We ran r2SCAN+rVV10 on a surface Si atom (bonded to 4 O, and to O of the adsorbate; 3.1 Å below the adsorbate-free surface's top heavy atom) beside intact adsorbed BuPO3H2 on amorphous SiO2 with 4.1 F per nm² (coverage 0.69 per nm²) (remark: one small patch, and a learned potential made the glass; the surface is metastable, as it has a lower form) and found that its min. Si-O bond distance is 1.67 Å, its maximum Si–O bond length is 1.79 Å and its surface–adsorbate Si–O bond length is 1.74 Å.